r2SCAN+rVV10 predicts that bis(N,N'-diisopropylacetamidinato)cobalt adsorbed on methylated amorphous SiO2 (a model of SiOCH), with 2.8 Si-CH3 and 1.4 OH per nm² (1.45 nm² cell) (remark: one patch of a glass that a learned potential made; the slab may have a lower form) has a shortest nitrogen–hydrogen distance, from the molecule to the surface of 1.75 Å and a net molecular charge in the adsorbed state (Bader partitioning) of 0.07 e.